Ta₂NbSe₂S₄ [P3m1, No. 156] by r2SCAN+rVV10 → spontaneous magnetization 0.14 T, spin polarization of the density of states at the Fermi level -39 %
CuMgP₂O₇ [P1̄, No. 2] by r2SCAN+U → atomic volume 11 Å³ per atom
Hf₃CoGa₃Ge₂ [P6̄2m, No. 189] by r2SCAN → electric field gradient (EFG) Vzz at hafnium nuclei -5.83 ×10²¹ V/m², EFG asymmetry parameter η at the Hf site 0.12, magnitude of CQ(Hf) 475 MHz, highest nuclear quadrupole resonance frequency of hafnium 102 MHz, electric field gradient (EFG) Vzz at cobalt nuclei 0.50 ×10²¹ V/m², EFG asymmetry parameter η at the Co site 0.00
Bi₂ZnNiO₆ [P2₁/c, No. 14] by r2SCAN+U → Bi-6s N(EF) per eV per Bi atom 0.084, Bi-6p N(EF) per eV per Bi atom 0.012, Zn-3d N(EF) per eV per Zn atom 0.008, Ni-3d N(EF) per eV per Ni atom 0.031, O-2p N(EF) per eV per O atom 0.090
AgCuVO₄ [I4̄, No. 82] by r2SCAN with spin–orbit coupling → orbital contribution to the Cu magnetic moment with spins oriented along the c axis 0.085 μB, Cu orbital moment for magnetization along the a axis 0.030 μB
Rb₃La₃CeS₈ [R3̄m, No. 166] by r2SCAN → r²SCAN bandgap excluding SOC 1.57 eV
Cu₉Zn₂Ga [P4/mmm, No. 123] by r2SCAN → number of 4p electrons per gallium atom in filled states 2.9, centre of gravity of the occupied Ga 4p states with respect to the Fermi energy -4.15 eV
CoPt5 [Cmmm] by r2SCAN → magnitude of the Co spin magnetic moment with spin-orbit coupling 2.31 μB, total spin moment M_spin with spin–orbit coupling (SOC) 3.37 μB per formula unit